Cl-modified GaAs(110) (1.5 Cl nm⁻² added to the bare surface), recoil ejection of Cl from the surface, kick along the outward normal to the Cl atom, which has 1 Cl-Ga bond to the surface and is outermost, 1.35 nm² cell at 0 K, one trajectory after a recoil of 4.538 eV / r2SCAN molecular dynamics / force on chlorine directed back towards the surface at 10.45 fs 1.94 eV/Å / force on chlorine directed back towards the surface at 22.91 fs 1.91 eV/Å / force on chlorine directed back towards the surface at 37.57 fs 1.46 eV/Å / force on chlorine directed back towards the surface at 55.09 fs 1.08 eV/Å / force on chlorine directed back towards the surface at 72.19 fs 0.62 eV/Å / force on chlorine directed back towards the surface at 99.52 fs 0.34 eV/Å
rearranged form of bare β-Ga2O3(010), then modified (O replaced by 2 Cl: 0.7 per nm²), recoil ejection of Cl from the surface, kick along the outward normal to the Cl atom, which has 2 Cl-Ga bonds to the surface and is outermost, 1.37 nm² cell at 0 K, one trajectory after a recoil of 5.854 eV / r2SCAN molecular dynamics / force on chlorine directed back towards the surface at 98.21 fs 0.36 eV/Å